- Ba2PaOsO8 in P-1: r²SCAN electron effective mass m_e* (7° off the b-axis) 3.8 m_e, effective electron mass at 12° to the ab-plane normal 11 m_e, effective mass of electrons at an angle of 20° to the crystallographic a axis 15 m_e
- YbNiGa2 in Cmcm: r²SCAN ytterbium 5d density of states at the Fermi energy per eV per ytterbium atom 0.48, ytterbium 4f density of states at the Fermi energy per eV per ytterbium atom 1.76, nickel 3d density of states at the Fermi energy per eV per nickel atom 0.41, gallium 4s density of states at the Fermi energy per eV per gallium atom 0.041, gallium 4p density of states at the Fermi energy per eV per gallium atom 0.39
- Ta6NbMo2 in C2/m: r²SCAN shear modulus 66.0 GPa, Young's modulus 179 GPa, Poisson's ratio σ 0.36, mass density 14.5 g/cm³, bulk modulus 211 GPa, universal elastic anisotropy (A_U) 0.18
- Ti3Fe8In in R3m: r²SCAN log-log slope of magnetic moment versus volume 1.12, bulk modulus 139 GPa